Calculated properties

Within r2SCAN meta-GGA, ordered Mg<sub>0.2</sub>Zn<sub>0.8</sub>Zr (space group P4/mmm) is found to have a formation energy per atom of -0.2 eV atom⁻¹.
Nb<sub>2</sub>SnBaO<sub>8</sub> (space group C2/m) was studied in r²SCAN+rVV10, where its formation energy per atom equals -2.7 eV atom⁻¹.